Simulation summary

formula, space group, system, functional, remark, result
cubic triiron aluminide (Fe3Al), Fm-3m, "Mo substituting for Al (MoAl), 1 out of 8", DFT-LDA, doubtful: it includes the strain energy of another functional's geometry, energy of substitution 0.78 eV
hexagonal Ni2AuIn, P6mm, -, HSE06 hybrid DFT, -, electronic density of states near the Fermi level (within about 0.4 eV) 0.441 states/eV per atom